Computed values

With PBE+U, we obtain for Ca3Mn4BiO12 (Pm, No. 6) a cell volume per atom of 11.3 Å³ per atom.
Calculations on Fe2Mn (I4/mmm) (-4.5% uniaxial strain along [110]) with LAK (remark: doubtful) yield a total energy per atom referenced to zero strain of -3.704 meV/atom and a uniaxial stress (tension positive) of 1.306 GPa.
With DFT (LDA), we obtain for CrSe2 (P63/mmc) (remark: without LO-TO splitting) a maximum zone-center phonon frequency (no LO-TO splitting) of 414 cm⁻¹.
With SevenNet-0 (machine-learned potential), we obtain for Al6P5As (R3, No. 146) a Voigt–Reuss–Hill shear modulus of 33.46 GPa, a Young's modulus E in the Hill approximation of 88.82 GPa, a C11 of 132.3 GPa, a C12 of 67.27 GPa, a C13 of 56.56 GPa and a C33 of 146.0 GPa.
With DFT-PBEsol, we obtain for NbMoCSi (R3m, No. 160) ((11-20) biaxial strain, ε = -1.2%) a cell volume per atom of 13.2 Å³ per atom.
With r²SCAN+D3(BJ)-ATM, we obtain for WSSe (Pm, No. 6) ((001) biaxial strain, ε = -3.6%) a cell volume per atom of 18.4 Å³ per atom.
Calculations on Ti2N2O (Cmc21, No. 36) with DFT-r2SCAN yield a B_0 of 96 GPa.
With optB88-vdW, we obtain for graphite (C) (P63/mmc, No. 194) ((0001) biaxial strain, ε = -0.5%) a total energy per atom referenced to zero strain of 1.655 meV/atom and a ⟨σ_∥⟩ (tension positive) of -6.210 GPa.